Computed values

## monoclinic Ag$_2$PtRhBa$_8$ in P2/m, no. 10, neutral $\mathrm{v_{Ba}}$ (next to 2 Ag and 1 Rh), 24 atoms per supercell, pure elements as reference
r2SCAN meta-GGA results
E$_f$: 1.78 eV

## orthorhombic Bi$_2$As$_2$Se$_3$O$_4$ in Amm2, no. 38
r2SCAN meta-GGA results
remark: doubtful: the gap is so narrow that the bands may be inverted
conduction-band effective mass: 0.37 m₀